Relaxed structures from a DFT study of Nb at the coincidence interface of Mo(110) with N-terminated WC-type TaN(0001)

They can include metastable forms and reference structures, such as a clean host or a free molecule. Learned potentials proposed many of the starting structures, and made any amorphous part.

A slab (Mo88N56NbTa42), relaxed in r2SCAN with the first 43 atoms held:
187
Lattice="0 7.7175 0 -13.6428 0 0 0 0 34.03" pbc="T T F"
Ta -7.311 0.34 13.397
Ta -13.247 1.516 13.412
Ta -2.503 2.002 13.376
Ta -5.38 2.527 13.371
Ta -8.296 3.112 13.43
Ta -0.578 4.255 13.393
Ta -3.467 4.739 13.373
Ta -6.343 5.292 13.394
Ta -12.262 6.477 13.447
Ta -1.54 6.986 13.381
Ta -4.421 7.488 13.366
Ta -10.272 0.92 13.471
Ta -11.268 3.704 13.487
Ta -9.288 5.874 13.455
N -6.949 1.996 14.668
N -7.91 4.771 14.691
N -5.987 6.945 14.685
N -8.869 7.511 14.684
N -12.034 0.483 14.808
N -1.248 0.929 14.797
N -4.09 1.382 14.767
N -9.873 2.564 14.752
N -13.005 3.226 14.801
N -2.207 3.646 14.785
N -5.044 4.138 14.751
N -0.305 5.943 14.792
N -3.147 6.373 14.777
N -10.993 5.407 14.867
Mo -2.553 1.939 16.229
Mo -5.4 2.187 16.242
Mo -0.736 4.326 16.245
Mo -3.5 4.634 16.224
Mo -1.613 6.983 16.233
Mo -4.436 7.294 16.222
Mo -13.432 1.659 16.27
Mo -9.119 4.539 16.331
Mo -6.352 4.677 16.347
Mo -12.505 6.724 16.314
Mo -10.798 1.793 16.408
Mo -8.129 2.03 16.39
Mo -9.86 7.12 16.394
Mo -7.203 7.239 16.376
Mo -11.783 4.179 16.456
N -1.129 0.95 6.517
N -4.053 1.507 6.497
N -6.981 2.057 6.526
N -12.824 3.149 6.546
N -2.103 3.709 6.506
N -5.029 4.264 6.503
N -7.955 4.81 6.542
N -0.156 5.908 6.531
N -3.078 6.467 6.499
N -6.005 7.02 6.512
N -11.851 0.389 6.557
N -9.903 2.597 6.564
N -10.877 5.35 6.565
N -8.93 7.562 6.554
Ta -2.456 2.038 7.529
Ta -5.387 2.59 7.528
Ta -3.432 4.795 7.524
Ta -6.365 5.345 7.542
Ta -1.482 6.996 7.541
Ta -4.409 7.552 7.521
Ta -7.343 0.381 7.556
Ta -10.27 0.921 7.597
Ta -13.18 1.476 7.572
Ta -8.321 3.134 7.576
Ta -11.241 3.676 7.599
Ta -0.509 4.237 7.557
Ta -9.296 5.886 7.591
Ta -12.211 6.434 7.587
N -1.173 0.915 9.124
N -4.11 1.458 9.104
N -7.051 2.009 9.132
N -2.151 3.668 9.113
N -5.091 4.213 9.109
N -8.026 4.767 9.15
N -0.197 5.879 9.139
N -3.129 6.421 9.105
N -6.072 6.968 9.118
N -11.9 0.367 9.166
N -9.968 2.568 9.173
N -12.867 3.125 9.156
N -10.934 5.325 9.175
N -8.999 7.525 9.162
Ta -7.361 0.352 10.521
Ta -13.203 1.473 10.536
Ta -2.483 2.011 10.493
Ta -5.409 2.554 10.493
Ta -8.336 3.112 10.542
Ta -0.534 4.226 10.519
Ta -3.458 4.762 10.489
Ta -6.385 5.311 10.509
Ta -1.508 6.977 10.504
Ta -4.433 7.515 10.487
Ta -10.284 0.916 10.566
Ta -11.256 3.676 10.572
Ta -9.31 5.872 10.559
Ta -12.229 6.434 10.555
N -4.101 1.441 11.929
N -2.164 3.663 11.943
N -5.073 4.197 11.937
N -3.132 6.407 11.933
N -6.044 6.954 11.939
N -11.914 0.385 12.007
N -1.191 0.92 11.956
N -7.023 2.002 11.95
N -9.959 2.572 12.016
N -12.886 3.145 11.994
N -8.001 4.765 11.974
N -10.94 5.336 12.027
N -0.218 5.893 11.973
N -8.981 7.523 11.99
Mo -0.847 0.586 18.499
Mo -6.305 0.713 18.495
Mo -3.574 0.688 18.473
Mo -1.766 3.2 18.494
Mo -7.239 3.283 18.493
Mo -4.483 3.28 18.479
Mo -13.588 5.704 18.545
Mo -8.165 5.828 18.525
Mo -2.665 5.805 18.477
Mo -5.399 5.855 18.476
Mo -11.803 0.552 18.596
Mo -9.061 0.661 18.606
Mo -12.707 3.112 18.618
Mo -9.974 3.196 18.627
Mo -10.878 5.729 18.612
Mo -5.414 1.982 20.741
Mo -2.688 1.955 20.734
Mo -3.599 4.541 20.728
Mo -4.5 7.122 20.732
Mo -1.785 7.087 20.745
Mo -13.618 1.926 20.775
Mo -10.869 1.92 20.819
Mo -8.128 1.94 20.791
Mo -11.795 4.491 20.815
Mo -9.032 4.501 20.795
Mo -6.315 4.546 20.758
Mo -0.881 4.512 20.762
Mo -12.703 7.065 20.786
Mo -9.952 7.065 20.801
Mo -7.213 7.101 20.768
Mo -11.798 0.646 23.007
Mo -3.602 0.647 22.955
Mo -0.884 0.649 22.983
Mo -9.038 0.665 22.998
Mo -6.317 0.66 22.981
Mo -12.706 3.215 23.008
Mo -9.964 3.225 23.01
Mo -7.217 3.246 23.007
Mo -4.505 3.222 22.974
Mo -1.798 3.221 22.985
Mo -13.62 5.788 23.002
Mo -10.874 5.783 23.005
Mo -8.128 5.805 23.009
Mo -5.422 5.787 22.978
Mo -2.695 5.797 22.968
Mo -13.618 1.935 25.249
Mo -8.139 1.94 25.187
Mo -5.428 1.963 25.208
Mo -2.692 1.952 25.203
Mo -3.622 4.544 25.226
Mo -0.879 4.508 25.239
Nb -9.956 7.062 25.234
Mo -7.172 7.073 25.243
Mo -4.499 7.095 25.16
Mo -1.791 7.104 25.248
Mo -10.875 1.931 25.265
Mo -11.79 4.49 25.258
Mo -9.016 4.472 25.259
Mo -6.309 4.518 25.274
Mo -12.72 7.077 25.254
Mo -3.689 0.701 27.34
Mo -9.958 3.152 27.345
Mo -1.813 3.23 27.344
Mo -4.422 3.283 27.313
Mo -2.72 5.857 27.315
Mo -11.796 0.62 27.371
Mo -8.971 0.575 27.386
Mo -0.896 0.679 27.369
Mo -12.682 3.231 27.377
Mo -8.239 5.685 27.353
Mo -10.868 5.751 27.383
Mo 0 5.772 27.364
Mo -6.74 1.747 27.531
Mo -5.873 7.148 27.55

A slab (Mo88N56NbTa42), relaxed in r2SCAN with the first 43 atoms held:
187
Lattice="0 7.7175 0 -13.6428 0 0 0 0 34.03" pbc="T T F"
Ta -7.311 0.34 13.397
Ta -13.247 1.516 13.412
Ta -2.503 2.002 13.376
Ta -5.38 2.527 13.371
Ta -8.296 3.112 13.43
Ta -0.578 4.255 13.393
Ta -3.467 4.739 13.373
Ta -6.343 5.292 13.394
Ta -12.262 6.477 13.447
Ta -1.54 6.986 13.381
Ta -4.421 7.488 13.366
Ta -10.272 0.92 13.471
Ta -11.268 3.704 13.487
Ta -9.288 5.874 13.455
N -6.949 1.996 14.668
N -7.91 4.771 14.691
N -5.987 6.945 14.685
N -8.869 7.511 14.684
N -12.034 0.483 14.808
N -1.248 0.929 14.797
N -4.09 1.382 14.767
N -9.873 2.564 14.752
N -13.005 3.226 14.801
N -2.207 3.646 14.785
N -5.044 4.138 14.751
N -0.305 5.943 14.792
N -3.147 6.373 14.777
N -10.993 5.407 14.867
Mo -2.553 1.939 16.229
Mo -5.4 2.187 16.242
Mo -0.736 4.326 16.245
Mo -3.5 4.634 16.224
Mo -1.613 6.983 16.233
Mo -4.436 7.294 16.222
Mo -13.432 1.659 16.27
Mo -9.119 4.539 16.331
Mo -6.352 4.677 16.347
Mo -12.505 6.724 16.314
Mo -10.798 1.793 16.408
Mo -8.129 2.03 16.39
Mo -9.86 7.12 16.394
Mo -7.203 7.239 16.376
Mo -11.783 4.179 16.456
N -1.128 0.949 6.517
N -4.053 1.506 6.498
N -6.98 2.057 6.526
N -12.824 3.148 6.547
N -2.102 3.708 6.506
N -5.028 4.264 6.503
N -7.954 4.81 6.542
N -0.155 5.907 6.531
N -3.077 6.466 6.499
N -6.004 7.019 6.512
N -11.851 0.388 6.557
N -9.902 2.596 6.564
N -10.876 5.349 6.565
N -8.929 7.561 6.554
Ta -2.456 2.037 7.529
Ta -5.387 2.59 7.528
Ta -3.432 4.795 7.524
Ta -6.365 5.345 7.542
Ta -1.482 6.996 7.541
Ta -4.409 7.552 7.521
Ta -7.343 0.38 7.556
Ta -10.27 0.921 7.597
Ta -13.18 1.476 7.572
Ta -8.32 3.133 7.576
Ta -11.24 3.676 7.6
Ta -0.508 4.236 7.557
Ta -9.296 5.885 7.591
Ta -12.21 6.433 7.588
N -1.174 0.915 9.124
N -4.11 1.458 9.104
N -7.051 2.009 9.132
N -2.151 3.668 9.113
N -5.091 4.213 9.109
N -8.026 4.767 9.15
N -0.198 5.879 9.139
N -3.13 6.421 9.105
N -6.072 6.968 9.118
N -11.9 0.367 9.166
N -9.968 2.568 9.173
N -12.867 3.125 9.156
N -10.934 5.325 9.175
N -8.999 7.526 9.162
Ta -7.361 0.352 10.521
Ta -13.203 1.473 10.536
Ta -2.483 2.011 10.493
Ta -5.409 2.554 10.493
Ta -8.336 3.112 10.542
Ta -0.534 4.226 10.519
Ta -3.458 4.762 10.489
Ta -6.385 5.311 10.509
Ta -1.508 6.977 10.504
Ta -4.433 7.515 10.487
Ta -10.284 0.916 10.566
Ta -11.256 3.676 10.572
Ta -9.31 5.872 10.559
Ta -12.229 6.434 10.555
N -4.101 1.441 11.929
N -2.164 3.663 11.944
N -5.073 4.197 11.937
N -3.132 6.407 11.933
N -6.044 6.954 11.939
N -11.914 0.385 12.007
N -1.191 0.92 11.956
N -7.023 2.002 11.95
N -9.959 2.572 12.016
N -12.885 3.145 11.994
N -8.001 4.765 11.974
N -10.94 5.336 12.027
N -0.218 5.893 11.973
N -8.981 7.523 11.99
Mo -0.846 0.586 18.501
Mo -6.304 0.712 18.495
Mo -3.573 0.688 18.472
Mo -1.765 3.2 18.494
Mo -7.239 3.283 18.493
Mo -4.481 3.28 18.481
Mo -13.588 5.704 18.543
Mo -8.164 5.828 18.525
Mo -2.663 5.805 18.479
Mo -5.399 5.855 18.476
Mo -11.802 0.551 18.596
Mo -9.062 0.661 18.603
Mo -12.707 3.113 18.621
Mo -9.973 3.195 18.625
Mo -10.878 5.729 18.612
Mo -5.412 1.982 20.739
Mo -2.687 1.953 20.738
Mo -3.598 4.541 20.729
Mo -4.498 7.12 20.736
Mo -1.782 7.088 20.743
Mo -13.614 1.925 20.778
Mo -10.867 1.918 20.818
Mo -8.126 1.942 20.787
Mo -11.795 4.488 20.811
Mo -9.036 4.501 20.793
Mo -6.315 4.547 20.758
Mo -0.881 4.511 20.766
Mo -12.7 7.065 20.789
Mo -9.952 7.063 20.801
Mo -7.216 7.102 20.765
Mo -11.788 0.641 23.01
Mo -3.597 0.648 22.956
Mo -0.881 0.647 22.992
Mo -9.043 0.656 23.004
Mo -6.316 0.66 22.979
Mo -12.7 3.215 23.012
Mo -9.966 3.223 23.007
Mo -7.222 3.244 22.996
Mo -4.505 3.222 22.971
Mo -1.794 3.221 22.986
Mo -13.617 5.789 23.001
Mo -10.868 5.791 23.019
Mo -8.135 5.809 23.01
Mo -5.425 5.795 22.974
Mo -2.693 5.792 22.971
Mo -13.607 1.937 25.246
Mo -8.146 1.922 25.165
Mo -5.429 1.958 25.193
Mo -2.706 1.966 25.227
Mo -9.025 4.475 25.243
Mo -0.875 4.514 25.241
Mo -3.615 4.551 25.207
Mo -9.957 7.05 25.235
Mo -7.193 7.075 25.234
Mo -4.497 7.097 25.16
Mo -1.788 7.109 25.238
Mo -10.861 1.905 25.267
Mo -11.785 4.5 25.254
Mo -6.313 4.506 25.267
Mo -12.7 7.078 25.254
Mo -3.687 0.679 27.341
Mo -9.936 3.144 27.323
Mo -1.789 3.229 27.343
Mo -8.194 5.653 27.322
Mo -10.865 5.762 27.348
Mo -2.709 5.868 27.311
Mo -8.981 0.532 27.364
Mo -11.786 0.614 27.368
Mo -0.884 0.671 27.363
Mo -12.675 3.228 27.363
Nb -4.513 3.375 27.395
Mo -13.636 5.792 27.362
Mo -6.803 1.754 27.49
Mo -5.879 7.111 27.524

A slab (Mo88N56NbTa42), relaxed in r2SCAN with the first 43 atoms held:
187
Lattice="0 7.7175 0 -13.6428 0 0 0 0 34.03" pbc="T T F"
Ta -7.311 0.34 13.397
Ta -13.247 1.516 13.412
Ta -2.503 2.002 13.376
Ta -5.38 2.527 13.371
Ta -8.296 3.112 13.43
Ta -0.578 4.255 13.393
Ta -3.467 4.739 13.373
Ta -6.343 5.292 13.394
Ta -12.262 6.477 13.447
Ta -1.54 6.986 13.381
Ta -4.421 7.488 13.366
Ta -10.272 0.92 13.471
Ta -11.268 3.704 13.487
Ta -9.288 5.874 13.455
N -6.949 1.996 14.668
N -7.91 4.771 14.691
N -5.987 6.945 14.685
N -8.869 7.511 14.684
N -12.034 0.483 14.808
N -1.248 0.929 14.797
N -4.09 1.382 14.767
N -9.873 2.564 14.752
N -13.005 3.226 14.801
N -2.207 3.646 14.785
N -5.044 4.138 14.751
N -0.305 5.943 14.792
N -3.147 6.373 14.777
N -10.993 5.407 14.867
Mo -2.553 1.939 16.229
Mo -5.4 2.187 16.242
Mo -0.736 4.326 16.245
Mo -3.5 4.634 16.224
Mo -1.613 6.983 16.233
Mo -4.436 7.294 16.222
Mo -13.432 1.659 16.27
Mo -9.119 4.539 16.331
Mo -6.352 4.677 16.347
Mo -12.505 6.724 16.314
Mo -10.798 1.793 16.408
Mo -8.129 2.03 16.39
Mo -9.86 7.12 16.394
Mo -7.203 7.239 16.376
Mo -11.783 4.179 16.456
N -1.131 0.949 6.517
N -4.055 1.506 6.498
N -6.983 2.056 6.526
N -12.826 3.147 6.547
N -2.105 3.708 6.507
N -5.031 4.263 6.503
N -7.957 4.809 6.543
N -0.157 5.907 6.531
N -3.08 6.466 6.5
N -6.007 7.018 6.512
N -11.853 0.388 6.557
N -9.905 2.595 6.564
N -10.879 5.349 6.565
N -8.932 7.56 6.554
Ta -2.457 2.037 7.53
Ta -5.387 2.59 7.528
Ta -3.433 4.795 7.524
Ta -6.365 5.344 7.542
Ta -1.482 6.996 7.541
Ta -4.41 7.551 7.522
Ta -7.344 0.38 7.556
Ta -10.27 0.921 7.597
Ta -13.181 1.476 7.572
Ta -8.321 3.133 7.576
Ta -11.241 3.676 7.599
Ta -0.509 4.236 7.557
Ta -9.296 5.885 7.591
Ta -12.211 6.433 7.587
N -1.173 0.915 9.124
N -4.11 1.458 9.104
N -7.05 2.01 9.132
N -2.151 3.668 9.113
N -5.091 4.213 9.109
N -8.026 4.768 9.15
N -0.197 5.879 9.139
N -3.129 6.421 9.106
N -6.071 6.968 9.118
N -11.9 0.367 9.166
N -9.968 2.568 9.173
N -12.867 3.125 9.156
N -10.934 5.325 9.175
N -8.999 7.526 9.162
Ta -7.361 0.352 10.521
Ta -13.203 1.473 10.536
Ta -2.483 2.011 10.494
Ta -5.409 2.554 10.494
Ta -8.336 3.112 10.542
Ta -0.534 4.226 10.519
Ta -3.458 4.762 10.489
Ta -6.385 5.311 10.509
Ta -1.508 6.977 10.504
Ta -4.433 7.515 10.487
Ta -10.284 0.916 10.566
Ta -11.256 3.676 10.572
Ta -9.31 5.872 10.559
Ta -12.229 6.434 10.555
N -4.101 1.441 11.929
N -2.164 3.663 11.944
N -5.073 4.197 11.937
N -3.132 6.407 11.933
N -6.044 6.954 11.939
N -11.914 0.385 12.007
N -1.191 0.92 11.956
N -7.023 2.002 11.95
N -9.959 2.572 12.016
N -12.886 3.145 11.994
N -8.001 4.765 11.974
N -10.94 5.336 12.027
N -0.218 5.893 11.973
N -8.981 7.523 11.99
Mo -0.847 0.584 18.499
Mo -6.306 0.711 18.494
Mo -3.574 0.686 18.473
Mo -1.765 3.198 18.495
Mo -7.24 3.282 18.493
Mo -4.484 3.278 18.48
Mo -13.588 5.701 18.544
Mo -8.166 5.827 18.525
Mo -2.665 5.803 18.476
Mo -5.4 5.854 18.475
Mo -11.802 0.549 18.597
Mo -9.062 0.66 18.605
Mo -12.706 3.11 18.62
Mo -9.974 3.194 18.626
Mo -10.878 5.727 18.611
Mo -5.415 1.981 20.737
Mo -2.688 1.951 20.733
Mo -3.601 4.539 20.727
Mo -4.501 7.119 20.73
Mo -1.784 7.083 20.744
Mo -13.615 1.921 20.779
Mo -10.868 1.914 20.821
Mo -8.129 1.939 20.789
Mo -11.796 4.484 20.813
Mo -9.037 4.498 20.797
Mo -6.319 4.544 20.76
Mo -0.882 4.506 20.759
Mo -12.702 7.059 20.786
Mo -9.955 7.06 20.805
Mo -7.216 7.099 20.767
Mo -3.602 0.643 22.95
Mo -11.791 0.642 23.017
Mo -0.88 0.643 22.984
Mo -9.043 0.652 23.008
Mo -6.322 0.652 22.979
Mo -12.702 3.212 23.011
Mo -9.966 3.219 23.011
Mo -7.222 3.237 23.004
Mo -4.509 3.216 22.971
Mo -1.798 3.219 22.982
Mo -13.616 5.788 23.004
Mo -10.872 5.79 23.019
Mo -8.14 5.801 23.016
Mo -5.427 5.783 22.977
Mo -2.696 5.79 22.962
Mo -13.614 1.93 25.246
Mo -8.148 1.923 25.188
Mo -2.693 1.949 25.197
Mo -5.429 1.956 25.198
Mo -9.027 4.481 25.235
Mo -3.626 4.537 25.222
Mo -0.884 4.51 25.229
Mo -12.708 7.068 25.249
Mo -9.968 7.052 25.229
Mo -7.189 7.075 25.226
Mo -4.494 7.09 25.151
Mo -1.796 7.097 25.238
Mo -10.864 1.897 25.264
Mo -11.781 4.487 25.266
Mo -6.316 4.508 25.267
Mo -3.683 0.699 27.331
Mo -1.817 3.23 27.335
Mo -4.435 3.277 27.305
Mo -8.226 5.699 27.324
Mo -2.719 5.84 27.314
Mo -8.961 0.511 27.372
Mo -11.781 0.621 27.366
Mo -0.901 0.659 27.357
Mo -12.718 3.224 27.364
Mo -10.875 5.777 27.358
Mo -0.014 5.784 27.36
Mo -6.741 1.715 27.515
Nb -9.919 3.137 27.453
Mo -5.859 7.11 27.523

A slab (Mo88N56NbTa42), relaxed in r2SCAN with the first 43 atoms held:
187
Lattice="0 7.7175 0 -13.6428 0 0 0 0 34.03" pbc="T T F"
Ta -7.311 0.34 13.397
Ta -13.247 1.516 13.412
Ta -2.503 2.002 13.376
Ta -5.38 2.527 13.371
Ta -8.296 3.112 13.43
Ta -0.578 4.255 13.393
Ta -3.467 4.739 13.373
Ta -6.343 5.292 13.394
Ta -12.262 6.477 13.447
Ta -1.54 6.986 13.381
Ta -4.421 7.488 13.366
Ta -10.272 0.92 13.471
Ta -11.268 3.704 13.487
Ta -9.288 5.874 13.455
N -6.949 1.996 14.668
N -7.91 4.771 14.691
N -5.987 6.945 14.685
N -8.869 7.511 14.684
N -12.034 0.483 14.808
N -1.248 0.929 14.797
N -4.09 1.382 14.767
N -9.873 2.564 14.752
N -13.005 3.226 14.801
N -2.207 3.646 14.785
N -5.044 4.138 14.751
N -0.305 5.943 14.792
N -3.147 6.373 14.777
N -10.993 5.407 14.867
Mo -2.553 1.939 16.229
Mo -5.4 2.187 16.242
Mo -0.736 4.326 16.245
Mo -3.5 4.634 16.224
Mo -1.613 6.983 16.233
Mo -4.436 7.294 16.222
Mo -13.432 1.659 16.27
Mo -9.119 4.539 16.331
Mo -6.352 4.677 16.347
Mo -12.505 6.724 16.314
Mo -10.798 1.793 16.408
Mo -8.129 2.03 16.39
Mo -9.86 7.12 16.394
Mo -7.203 7.239 16.376
Mo -11.783 4.179 16.456
N -1.131 0.95 6.517
N -4.055 1.507 6.498
N -6.983 2.057 6.526
N -12.826 3.148 6.547
N -2.105 3.709 6.507
N -5.031 4.264 6.504
N -7.957 4.81 6.543
N -0.157 5.908 6.532
N -3.08 6.467 6.5
N -6.007 7.019 6.512
N -11.853 0.389 6.557
N -9.905 2.596 6.564
N -10.879 5.35 6.566
N -8.931 7.561 6.555
Ta -2.457 2.037 7.53
Ta -5.387 2.59 7.529
Ta -3.433 4.795 7.524
Ta -6.365 5.345 7.542
Ta -1.482 6.996 7.541
Ta -4.41 7.552 7.522
Ta -7.344 0.38 7.557
Ta -10.271 0.921 7.598
Ta -13.181 1.476 7.572
Ta -8.321 3.133 7.577
Ta -11.241 3.676 7.6
Ta -0.509 4.236 7.557
Ta -9.296 5.885 7.591
Ta -12.211 6.433 7.588
N -1.173 0.915 9.124
N -4.11 1.458 9.104
N -7.05 2.01 9.132
N -2.151 3.668 9.114
N -5.091 4.213 9.109
N -8.026 4.768 9.15
N -0.197 5.879 9.14
N -3.129 6.421 9.106
N -6.071 6.968 9.118
N -11.9 0.367 9.166
N -9.968 2.568 9.173
N -12.867 3.125 9.156
N -10.934 5.325 9.175
N -8.999 7.526 9.162
Ta -7.361 0.352 10.521
Ta -13.203 1.473 10.536
Ta -2.483 2.011 10.494
Ta -5.409 2.554 10.494
Ta -8.336 3.112 10.542
Ta -0.533 4.226 10.519
Ta -3.458 4.762 10.489
Ta -6.385 5.311 10.509
Ta -1.508 6.977 10.504
Ta -4.433 7.515 10.487
Ta -10.284 0.916 10.566
Ta -11.256 3.676 10.572
Ta -9.31 5.872 10.559
Ta -12.229 6.434 10.555
N -4.101 1.441 11.929
N -2.164 3.663 11.944
N -5.073 4.197 11.937
N -3.132 6.407 11.933
N -6.044 6.954 11.939
N -11.914 0.385 12.007
N -1.191 0.92 11.956
N -7.023 2.002 11.95
N -9.959 2.572 12.016
N -12.885 3.145 11.994
N -8.001 4.765 11.974
N -10.94 5.336 12.027
N -0.217 5.894 11.973
N -8.982 7.523 11.99
Mo -0.843 0.589 18.501
Mo -6.302 0.716 18.493
Mo -3.572 0.691 18.472
Mo -1.762 3.202 18.495
Mo -7.239 3.286 18.494
Mo -4.48 3.283 18.48
Mo -13.586 5.707 18.544
Mo -8.162 5.832 18.523
Mo -2.661 5.808 18.478
Mo -5.397 5.859 18.476
Mo -11.8 0.556 18.596
Mo -9.059 0.665 18.606
Mo -12.703 3.117 18.621
Mo -9.971 3.2 18.625
Mo -10.876 5.733 18.613
Mo -5.41 1.989 20.737
Mo -2.68 1.962 20.736
Mo -3.595 4.548 20.726
Mo -4.493 7.129 20.73
Mo -1.78 7.093 20.743
Mo -13.61 1.931 20.781
Mo -10.863 1.927 20.822
Mo -8.122 1.951 20.786
Mo -11.791 4.495 20.814
Mo -9.032 4.508 20.797
Mo -0.874 4.518 20.764
Mo -6.312 4.556 20.757
Mo -12.694 7.072 20.794
Mo -9.947 7.073 20.8
Mo -7.212 7.109 20.767
Mo -11.783 0.653 23.012
Mo -9.04 0.666 23.008
Mo -6.311 0.664 22.975
Mo -3.595 0.658 22.95
Mo -0.872 0.66 22.991
Mo -12.693 3.227 23.013
Mo -9.958 3.233 23.01
Mo -4.499 3.23 22.968
Mo -1.79 3.234 22.984
Mo -7.214 3.253 23.003
Mo -13.612 5.803 23.001
Mo -10.863 5.8 23.026
Mo -8.131 5.818 23.012
Mo -5.419 5.798 22.977
Mo -2.684 5.806 22.966
Mo -13.606 1.946 25.245
Mo -8.13 1.934 25.169
Mo -5.425 1.965 25.2
Mo -2.686 1.964 25.199
Mo -9.015 4.493 25.248
Mo -0.861 4.519 25.245
Mo -3.617 4.552 25.215
Mo -9.95 7.08 25.227
Mo -7.188 7.084 25.231
Mo -4.488 7.103 25.153
Mo -1.794 7.112 25.235
Mo -10.861 1.933 25.278
Mo -11.777 4.523 25.251
Mo -6.304 4.521 25.261
Mo -12.693 7.092 25.251
Mo -3.683 0.715 27.336
Mo -9.884 3.167 27.317
Mo -1.83 3.245 27.339
Mo -4.426 3.306 27.304
Mo -8.225 5.72 27.329
Mo -10.851 5.796 27.35
Mo -2.712 5.862 27.313
Mo -11.761 0.618 27.372
Mo -8.96 0.576 27.367
Mo -0.886 0.683 27.359
Mo -0.01 5.829 27.363
Mo -6.741 1.781 27.512
Nb -12.667 3.244 27.497
Mo -5.867 7.172 27.528
